crystal; symmetry; system; functional; remark; electron effective mass [m_e]; experiment
C₈H₂₆Al₂N₄; P1̄; (001) biaxial strain, ε = -1%; r²SCAN+D3(BJ); -; 1.09; -
LiLa₂FeO₆; R3̄; (112̄0) biaxial strain, ε = -2%; HSE06 hybrid DFT; "not the ground state; doubtful"; 1.52; -
Sr₂Y₂O₅; P4/mmm; -; r2SCAN meta-GGA; -; 0.40; -
NaMg2AlSeS3; Cm; -; DFT (PBEsol); -; 0.25; -
C₁₀H₂₀MgO₁₂; P1̄; P = 0.5 GPa; optB88-vdW; -; 2.04; -
Mg2ZnO3; I4/mmm; -0.5% biaxial strain in the (100) plane; mBJ; -; 0.39; -
Mo₂S₂SeTe; P3m1; -; LDA (VWN); doubtful; 0.59; -
Ca2LuSbO6; C2/m; -; r2SCAN meta-GGA; -; 0.42; -
Mg₂ZrTiO₆; P4/mmm; -; DFT (PBEsol); -; 0.28; -
Pb₄ZnSeTe₄; R3m; -; DFT (PBEsol); -; 0.50; -
ilmenite-type ZnSiO₃; R3̄; -; SG4; -; 0.34; -
LuScTa₂O₈; P2; (100) biaxial strain, ε = +1.5%; DFT (PBEsol); -; 1.74; -
zinc-blende BeSe; F-43m; -3% biaxial strain in the (111) plane, other dimensions held; WC; -; 0.33; -
anatase TiO2; I41/amd; -; revTPSS; -; 0.57; electron mass 1 m_e (anatase, approximate)
half-Heusler TiPtGe; F-43m; +1.2% shear strain between [001] and [110]; SCAN+rVV10; doubtful; 0.57; -
C14H4O12; P-1; -; SG4; doubtful; 4.63; -